Calculations on CaPdPtAu₄ (#119) with HSE yield a bulk modulus of 126 GPa.
Calculations on Zr2TeSe3 (Cm) with GGA-PBEsol yield a bulk modulus of 82 GPa.
With MACE-MPA-0 (machine-learned potential), we obtain for NiCu₄Al₂ (#160) a bulk modulus of 124 GPa.
With MACE-MPA-0 (machine-learned potential), we obtain for MgLaPt (#129) a bulk modulus of 60 GPa.
Calculations on ZnCu3Sn3SiP8 (C2) with PET-MAD-S 1.6 (machine-learned potential) yield a bulk modulus of 76 GPa.
Calculations on AgPd₃Au₂Sn₈ (#6) with PET-MAD-S 1.6 (machine-learned potential) yield a bulk modulus of 75 GPa.
Calculations on TaNiAl₂ (#123) with SevenNet-l3i5 (machine-learned potential) yield a bulk modulus of 138 GPa.
Calculations on Pt₄Ag₅ (#139) with GGA-PBEsol yield a bulk modulus of 176 GPa.
Calculations on ScHfRuCo (#99) with r²SCAN yield a bulk modulus of 148 GPa.
With PET-OMat-S (machine-learned potential), we obtain for MgZn3C4N8 (R-3m) a bulk modulus of 97 GPa.
Calculations on In₂Te₂S₃ (#12) with PET-MAD-S 1.6+D3(BJ) (machine-learned potential) yield a bulk modulus of 24 GPa.
With PET-MAD-S 1.6+D3(BJ) (machine-learned potential), we obtain for LaAt3 (Cmcm) a bulk modulus of 25 GPa.
With HSE, we obtain for CaEuFe₄Si₄ (#65) (remark: doubtful) a bulk modulus of 83 GPa.
Calculations on WFePt₂ (#123) with EAM (force field) yield a bulk modulus of 197 GPa.
Calculations on Rb₂PdH₄ (#139) with SevenNet-l3i5 (machine-learned potential) yield a bulk modulus of 14 GPa.
With GGA-PBEsol, we obtain for YPtNi (#189) a bulk modulus of 145 GPa.
With GGA-PBEsol, we obtain for Ta₈Zn (#139) a bulk modulus of 195 GPa.
With GGA-PBEsol, we obtain for Fe₃Pd₅ (#123) a bulk modulus of 196 GPa.
Calculations on Sc4IrBi2 (I4/mcm) with GGA-PBEsol yield a bulk modulus of 63 GPa.
Calculations on MnFe₄PtNi₄ (#99) with GGA-PBEsol yield a bulk modulus of 202 GPa.
With SevenNet-0 (machine-learned potential), we obtain for Mg₄CuGa (#15) a bulk modulus of 39 GPa.
Calculations on Zn2Cd2S3Se (Pmm2) with PET-OMat-S (machine-learned potential) yield a bulk modulus of 57 GPa.
Calculations on Sm₃YRh₄ (#229) with PET-OMat-S (machine-learned potential) yield a bulk modulus of 99 GPa.
Calculations on Co₂Pt₄AuCu (#99) with EAM (force field) yield a bulk modulus of 213 GPa.